Compound & Case & Method & Remark & W 4f7/2 BE (vs. E$_F$, one-point calibration to experiment) [eV] & XPS chemical shift of W 4f7/2 from the substrate component [eV] & Initial-state term of ΔE$_B$(W 4f7/2) relative to the substrate line [eV] & Final-state contribution to the W 4f7/2 core-level shift relative to the substrate peak [eV] \\
\hline
pristine W(110) & surface W atom (bonded to 10 W, and to C and O of the adsorbate; level with the adsorbate-free surface's top heavy atom; one of 2 alike) beside the adsorbed product of the step Co(C5H5)(CO)* → Co(C5H5)* + CO* (earlier: CoCp(CO)2 dissociates at its bond to CO), surface coverage 0.88 nm⁻² & r²SCAN ΔSCF on r²SCAN+rVV10 geometries & its lab check passed, but had no case like this; the product may have lower forms & 31.26 & -0.13 & 0.02 & -0.15 \\